Calculated properties

KAcTe2 in P63/mmc by r2SCAN+rVV10 => hole mass (in the ab plane) 1.8 m_e, hole mass (along c) 0.42 m_e
tetragonal Ag₄SbS₅ in I4/m by r2SCAN meta-GGA => band centre from the Fermi level (filled shells, S 3p) -3.36 eV
Y3Cu4Sn4 in Immm by r2SCAN meta-GGA => nearest neighbours (Cu–Cu) 2.58 Å, nearest neighbours (Cu–Sn) 2.61 Å, nearest neighbours (Y–Sn) 3.04 Å
CaCu2F6 in C2/m by r2SCAN+U => quadrupole coupling size (Cu) 117 MHz, highest NQR line (Cu) 63.3 MHz